DFT results

| Compound | Symmetry | Case | Method | Result |
|---|---|---|---|---|
| trigonal TlMgO₆I | P312 | at 12 gigapascals | HSE06 | lowest Γ-point phonon frequency excluding acoustic modes (imaginary reported as negative) 92.66 1/cm |
| monoclinic SnCsF₂Br | Cm | -0.75% uniaxial strain parallel to [010] | GGA-PBEsol | lowest Γ-point phonon frequency excluding acoustic modes (imaginary reported as negative) 46.55 1/cm; orientationally averaged electronic relative permittivity εr,∞ 3.294; direction-averaged n(0) 1.815 |
| orthorhombic KIO₃ | Pmn2₁ | - | PBE0-1/3+SOC | lowest Γ-point phonon frequency excluding acoustic modes (imaginary reported as negative) -67.00 1/cm |
| rhombohedral Al₃Ga₂P₂Sb₃ | R3m | at 1.5 gigapascals | GGA-PBEsol | lowest Γ-point phonon frequency excluding acoustic modes (imaginary reported as negative) 34.15 1/cm |